Simulation summary

Formula & System & Theory & Remark & Total segregation energy divided by the number of solute atoms (from the most stable site in bulk CoSi$_2$, negative if bound) [eV] \\
\hline
F at the asymmetric 61.9° grain boundary (1 -5 5)/(-7 -1 1) (Σ17) in fluorite CoSi2 & lowest arrangement found, 3.96 solute atoms per nm² & r2SCAN & not checked against measurements; the solute changed the boundary's structure; a lower structure may exist & -1.81 \\